Computed values

DFT-PBEsol gives a two-dimensional structure of copper(II) telluride an electron work function of 4.40 eV.
MACE-MPA-0 (machine-learned potential) gives a two-dimensional structure of CdZnCl4 (+1.2% biaxial strain in its plane) a strain-induced change in total energy of 1.583 meV per atom and a mean normal membrane stress (tension positive) of 0.493 N/m.
DFT-PBEsol predicts that a two-dimensional structure of WMoS2Se2 (+0.75% biaxial strain in its plane) has a conduction-band effective mass of 0.42 mₑ.
DFT-PBEsol gives AlN (P63mc) (on the lattice of NbN) a calculated energy gap of 2.16 eV. Measurements on unstrained AlN (wurtzite, P63mc) find a band gap of 6.1 eV (0 K).